cubic SrF$_2$(110)/perovskite PrScO$_3$(001) heterointerface; r²SCAN+rVV10 with HSE06 band edges (remark: 4f levels left out); VBO (SrF$_2$ − PrScO$_3$): -3.83 eV; CBO (SrF$_2$ − PrScO$_3$): -0.823 eV
bcc K(110)/C15 YRh$_2$(110) interface, fit 3; r²SCAN+rVV10; W$_{sep}$: 1.16 J/m^2; minimum distance across the interface d$_{min}$: 3.28 Å; ΔΦ (K relative to YRh$_2$): -1.76 eV
tetragonal Ni$_3$P(110)/cubic NaBr(100) interface; r²SCAN+rVV10 with HSE06 band edges (remark: this method failed a lab check: a barrier's change between two metals on one substrate); electron injection barrier: 2.19 eV; hole injection barrier: 3.15 eV
cubic BaTe(100)/rhombohedral RbTmO$_2$(0001) interface; r²SCAN+rVV10; W$_{sep}$: 0.150 J/m^2; minimum distance across the interface d$_{min}$: 3.85 Å; dipole potential step across the interface: 1.08 eV
cubic KBr(100)/trigonal AgScSe$_2$(10$\bar{1}$0) interface; r²SCAN+rVV10; W$_{sep}$: 0.252 J/m^2; minimum distance across the interface d$_{min}$: 2.70 Å; dipole potential step across the interface: -1.19 eV
V4Ga2C (Fd-3m); r²SCAN; formation energy from the elements: -0.36 eV/atom
γ-AgI(110)/cubic PbTe(110) interface, fit 2; r²SCAN+rVV10; W$_{sep}$: 0.562 J/m^2; minimum distance across the interface d$_{min}$: 2.74 Å; dipole potential step across the interface: 0.650 eV
tetragonal InY$_2$Ge$_2$ (No. 127), (301) slab; r²SCAN; surface energy σ: 0.94 J/m^2
amorphous SiO2/HfO2 with an oxide layer of 50% La and 50% V; r²SCAN (remark: a learned potential made the glass); extra thickness: 3.24 Å; formation energy per cation from the crystalline oxide: -0.578 eV
hexagonal Ti(0001)/cubic ZnS(111)A interface, fit 2; r²SCAN+rVV10 with HSE06 band edges (remark: this method failed a lab check: a barrier's change between two metals on one substrate); electron injection barrier: 0.911 eV; hole injection barrier: 2.49 eV; vs experimental value: Ti on ZnS: Schottky barrier for electrons = 1.1 eV (298 K, vacuum-cleaved surface, photoresponse)
Ge/ZnS0.25Se0.75 on GaAs(110); HSE06 + spin-orbit coupling (remark: this method failed a lab check: barrier for electrons); CBO (ZnS$_{0.25}$Se$_{0.75}$ − Ge): 0.0279 eV
orthorhombic InZnMgBiO$_6$ (No. 33); r²SCAN; formation energy from the elements: -1.71 eV/atom
cubic GaAs(111)B/trigonal BaMg$_2$Sb$_2$(0001) heterointerface; r²SCAN+rVV10 with HSE06 band edges; VBO (GaAs − BaMg$_2$Sb$_2$): 0.526 eV; CBO (GaAs − BaMg$_2$Sb$_2$): 0.666 eV
Ca$_5$Ge$_3$/Si(111) stack; r²SCAN; interfacial energy: 0.388 J/m^2
tetragonal LaOCl(001)/tetragonal PdSe(001) heterointerface; r²SCAN+rVV10 with HSE06 band edges; VBO (LaOCl − PdSe): -2.71 eV; CBO (LaOCl − PdSe): 1.98 eV
tetragonal CoTa$_3$ (No. 123); r²SCAN; formation energy from the elements: -0.06 eV/atom
Pt(001)/ZrO2-terminated BaZrO$_3$(001) stack; r²SCAN+rVV10 (remark: this method failed a lab check: a work of adhesion's change between two substrates); W$_{sep}$: 1.60 J/m^2; work of adhesion (limited to the metal's work of cohesion): 1.60 J/m^2; wetting angle θ: 111 °
zinc-blende ZnTe(110)/orthorhombic FeSe$_2$(001) interface, fit 4; r²SCAN+rVV10; W$_{sep}$: 0.483 J/m^2; minimum distance across the interface d$_{min}$: 2.39 Å; dipole potential step across the interface: -0.237 eV
PbGe2O6 (P-31m); r²SCAN; density: 7.67 g/cm^3; energy above the lowest-energy combination of other phases: 5 meV per atom; atomization energy per atom: 4.61 eV/atom
hexagonal CuLiS (No. 194); r²SCAN; density: 3.84 g/cm^3; energy above the lowest-energy combination of other phases: 71 meV per atom; atomization energy per atom: 3.60 eV/atom
hexagonal IrHf$_6$Sb$_2$ (No. 189), (10$\bar{1}$0) slab; r²SCAN; work function Φ: 4.12 eV
Pm-3m LaZn(100) on I4/mmm In(110); r²SCAN+rVV10; W$_{sep}$: 1.94 J/m^2; minimum distance across the interface d$_{min}$: 2.83 Å; ΔΦ (LaZn relative to In): -0.0682 eV
fcc Cu(100)/orthorhombic SrHfO$_3$(010) interface; r²SCAN+rVV10; minimum distance across the interface d$_{min}$: 2.02 Å; dipole potential step across the interface: 1.43 eV
Ir(001)/ThO$_2$(111) stack; r²SCAN+rVV10; interfacial spacing d: 1.69 Å
trigonal La$_2$O$_2$Se(01$\bar{1}$1)/cubic SiGe(110) heterointerface; r²SCAN+rVV10 with HSE06 band edges; VBO (La$_2$O$_2$Se − SiGe): -1.75 eV; CBO (La$_2$O$_2$Se − SiGe): 0.507 eV
Fd-3m LiZn(111) on Fm-3m CdF2(110), fit 2; r²SCAN+rVV10 (remark: this method failed a lab check: work of separation); W$_{sep}$: 1.88 J/m^2
R-3m KYS2(10-14) on R-3m RbTmS2(10-14); r²SCAN+rVV10; W$_{sep}$: 1.06 J/m^2; minimum distance across the interface d$_{min}$: 2.74 Å; dipole potential step across the interface: 0.181 eV
body-centered tetragonal In(110)/α-B$_6$O(01$\bar{1}$2) interface; r²SCAN+rVV10 with HSE06 band edges (remark: this method failed a lab check: a barrier's change between two metals on one substrate); electron injection barrier: 1.25 eV; hole injection barrier: 1.55 eV
cubic YN(100)/rhombohedral AlF$_3$(01$\bar{1}$2) interface; r²SCAN+rVV10; W$_{sep}$: 0.493 J/m^2; minimum distance across the interface d$_{min}$: 2.40 Å; dipole potential step across the interface: -0.147 eV
cubic BaF$_2$(111)/trigonal CaMg$_2$As$_2$(0001) interface; r²SCAN+rVV10; W$_{sep}$: 1.20 J/m^2; minimum distance across the interface d$_{min}$: 1.98 Å; dipole potential step across the interface: -1.42 eV
body-centered tetragonal In(110)/hexagonal PbI$_2$(0001) [4H polytype] interface; r²SCAN+rVV10; minimum distance across the interface d$_{min}$: 3.71 Å; dipole potential step across the interface: 0.111 eV
hexagonal BN(0001)/rhombohedral MgAl$_2$Se$_4$(0001) interface; r²SCAN+rVV10; W$_{sep}$: 0.275 J/m^2; minimum distance across the interface d$_{min}$: 3.58 Å; dipole potential step across the interface: -0.123 eV